CaLiAs (I4/mmm) was studied in optB86b-vdW, where its E<sub>f</sub> equals -0.94 eV/atom.